compound; space group; system; theory; remark; result
monoclinic ZrO2; P21/c; Cl on O's site, in its lowest form at each charge; HSE; not checked against measurements; "lowest eigenvalue of the elastic dipole tensor in charge state -1, with the Fermi level at the VBM (positive for lattice expansion) 1.5 eV; middle of the three eigenvalues of the elastic dipole P, charge state q = -1, Fermi level pinned at the VBM, P > 0 for expansion 10.6 eV; largest elastic dipole eigenvalue at charge -1, Fermi energy at the valence-band maximum (positive if the lattice expands) 21.7 eV"
4H-SiC; -; tungsten incorporated on the silicon sublattice, ground-state structure at each charge state q; DD-r²SCAN; not checked against measurements; "lowest eigenvalue of the elastic dipole tensor in charge state +2, with the Fermi level at the VBM (positive for lattice expansion) -1.2 eV; middle of the three eigenvalues of the elastic dipole P, charge state q = +2, Fermi level pinned at the VBM, P > 0 for expansion 12.7 eV; largest elastic dipole eigenvalue at charge +2, Fermi energy at the valence-band maximum (positive if the lattice expands) 12.7 eV"
Al; Fm-3m; platinum–vacancy pair, in the lowest-energy configuration along its migration path; GGA-PBEsol; this method missed its lab check; "minimum principal component of the elastic dipole tensor (positive = expansive) -7.8 eV; intermediate principal elastic dipole component (sign convention: positive = expansive) -5.1 eV; largest principal value of the elastic dipole tensor (positive for lattice expansion) -5.1 eV"
bixbyite In2O3; -; interstitial fluorine atom adjacent to germanium incorporated on the indium sublattice, ground-state structure at each charge state q; HSE; not checked against measurements; "minimum principal component of the elastic dipole tensor for q = 0 (positive = expansive) -9.6 eV; intermediate eigenvalue of the elastic dipole tensor in charge state 0 (positive for lattice expansion) -4.1 eV; P1 in the 0 charge state (elastic dipole principal values ordered P1 ≥ P2 ≥ P3, positive for dilatation of the crystal) -0.2 eV"
InGaZnO4; P2/m; Ga on Zn's site next to interstitial O, with its cations ordered, in its lowest form at each charge; HSE; "the pair may not be bound; not checked against measurements"; "lowest eigenvalue of the elastic dipole tensor in charge state +1, with the Fermi level at the VBM (positive for lattice expansion) 9.3 eV; middle of the three eigenvalues of the elastic dipole P, charge state q = +1, Fermi level pinned at the VBM, P > 0 for expansion 11.1 eV; largest elastic dipole eigenvalue at charge +1, Fermi energy at the valence-band maximum (positive if the lattice expands) 18.7 eV"
cassiterite (SnO2); -; nitrogen incorporated on the oxygen sublattice adjacent to nitrogen incorporated on the oxygen sublattice, ground-state structure at each charge state q; r²SCAN; "the supercell may bias an open shell's anisotropy; not checked against measurements"; "lowest eigenvalue of the elastic dipole tensor in charge state +2, with the Fermi level at the VBM (positive for lattice expansion) 2.9 eV; middle of the three eigenvalues of the elastic dipole P, charge state q = +2, Fermi level pinned at the VBM, P > 0 for expansion 7.9 eV; largest elastic dipole eigenvalue at charge +2, Fermi energy at the valence-band maximum (positive if the lattice expands) 16.2 eV"
bcc Nb; -; interstitial hydrogen atom, in the lowest-energy configuration along its migration path; RPBE; the same calculation in PBEsol missed its lab check; "minimum principal component of the elastic dipole tensor (positive = expansive) 3.2 eV; intermediate principal elastic dipole component (sign convention: positive = expansive) 3.2 eV; largest principal value of the elastic dipole tensor (positive for lattice expansion) 3.4 eV"
beta-Ga2O3; C2/m; chlorine incorporated on the oxygen sublattice adjacent to carbon incorporated on the oxygen sublattice, ground-state structure at each charge state q; HSE; not checked against measurements; "lowest eigenvalue of the elastic dipole tensor in charge state -1, with the Fermi level at the VBM (positive for lattice expansion) 22.1 eV; middle of the three eigenvalues of the elastic dipole P, charge state q = -1, Fermi level pinned at the VBM, P > 0 for expansion 22.4 eV; largest elastic dipole eigenvalue at charge -1, Fermi energy at the valence-band maximum (positive if the lattice expands) 24.2 eV"
fluorite CaF2; -; interstitial phosphorus atom, in the lowest-energy configuration along its migration path; GGA-PBEsol; "a rival form or path lies close; not checked against measurements"; "lowest eigenvalue of the elastic dipole tensor in charge state -1, with the Fermi level at the VBM (positive for lattice expansion) 15.3 eV; middle of the three eigenvalues of the elastic dipole P, charge state q = -1, Fermi level pinned at the VBM, P > 0 for expansion 17.8 eV; largest elastic dipole eigenvalue at charge -1, Fermi energy at the valence-band maximum (positive if the lattice expands) 23.5 eV"
C; Fd-3m; N on C's site, in its lowest form at each charge; r²SCAN; -; "minimum principal component of the elastic dipole tensor for q = 0 (positive = expansive) -3.4 eV; intermediate eigenvalue of the elastic dipole tensor in charge state 0 (positive for lattice expansion) -3.4 eV; P1 in the 0 charge state (elastic dipole principal values ordered P1 ≥ P2 ≥ P3, positive for dilatation of the crystal) 20.3 eV"
hcp Ru; P63/mmc; Ti on Ru's site; r²SCAN; the same calculation in PBEsol missed its lab check; "minimum principal component of the elastic dipole tensor (positive = expansive) 3.1 eV; intermediate principal elastic dipole component (sign convention: positive = expansive) 3.1 eV; largest principal value of the elastic dipole tensor (positive for lattice expansion) 5.5 eV"
fcc Au; -; ruthenium–vacancy pair, in the lowest-energy configuration along its migration path; r²SCAN; "a rival form or path lies close; the same calculation in PBEsol missed its lab check"; "minimum principal component of the elastic dipole tensor (positive = expansive) -10.1 eV; intermediate principal elastic dipole component (sign convention: positive = expansive) -9.8 eV; largest principal value of the elastic dipole tensor (positive for lattice expansion) -9.8 eV"
ferroelectric orthorhombic HfO2; -; interstitial hydrogen atom adjacent to nitrogen incorporated on the oxygen sublattice, ground-state structure at each charge state q; HSE; not checked against measurements; "lowest eigenvalue of the elastic dipole tensor in charge state +2, with the Fermi level at the VBM (positive for lattice expansion) 5.1 eV; middle of the three eigenvalues of the elastic dipole P, charge state q = +2, Fermi level pinned at the VBM, P > 0 for expansion 8.7 eV; largest elastic dipole eigenvalue at charge +2, Fermi energy at the valence-band maximum (positive if the lattice expands) 14.9 eV"
body-centered cubic Mo; -; tungsten–vacancy pair, in the lowest-energy configuration along its migration path; GGA-PBEsol; "a rival form or path lies close; this method missed its lab check"; "minimum principal component of the elastic dipole tensor (positive = expansive) -9.4 eV; intermediate principal elastic dipole component (sign convention: positive = expansive) -9.4 eV; largest principal value of the elastic dipole tensor (positive for lattice expansion) -9.3 eV"
rocksalt MgO; -; magnesium-site vacancy adjacent to tin incorporated on the magnesium sublattice, in the lowest-energy configuration along its migration path; r²SCAN; not checked against measurements; "minimum principal component of the elastic dipole tensor for q = 0 (positive = expansive) 5.6 eV; intermediate eigenvalue of the elastic dipole tensor in charge state 0 (positive for lattice expansion) 6.2 eV; P1 in the 0 charge state (elastic dipole principal values ordered P1 ≥ P2 ≥ P3, positive for dilatation of the crystal) 7.8 eV"
Si2N2O; Cmc21; C on N's site, in its lowest form at each charge; DD-r²SCAN; not checked against measurements; "lowest eigenvalue of the elastic dipole tensor in charge state +1, with the Fermi level at the VBM (positive for lattice expansion) -0.9 eV; middle of the three eigenvalues of the elastic dipole P, charge state q = +1, Fermi level pinned at the VBM, P > 0 for expansion 1.4 eV; largest elastic dipole eigenvalue at charge +1, Fermi energy at the valence-band maximum (positive if the lattice expands) 5.6 eV"